| Crystal | System | Theory | Remark | Binding energy Eb of the zinc 2p3/2 level with respect to the vacuum level of the surface without adsorbates (calibrated to one measured line) [eV] |
|---|---|---|---|---|
| (0001)-oriented wurtzite-phase ZnO, surface-hydroxylated to 5.6 bridging OH groups/nm² | surface Zn atom (bonded to 3 O; 1.5 Å below the adsorbate-free surface's top heavy atom) beside intact adsorbed MoF6, coverage 0.92 per nm² | HSE06 ΔSCF on r2SCAN+rVV10 geometries | its lab check passed, but had no case like this; the slab has an unscreened polarization field; partly dissociated, with a bond stretched by over 18%; the slab's own field lowers the top's lines by roughly 0.2 eV against the substrate's; its calibration, in a metal, may not carry over; a bond of the surface opens | 1025.24 |